## ordered W0.5Mo0.5F3 in R-3, #148
r2SCAN+U results
magnetization M: 0.00 μ_B/atom

## FeCr2O4 in I41/amd
DFT (r2SCAN) results
ρ: 5.10 g/cc
energy above the convex hull of competing phases: 6 meV per atom
experiment: FeCr2O4 (chromite, spinel, Fd-3m): density = 5.09 g/cm³ (298 K)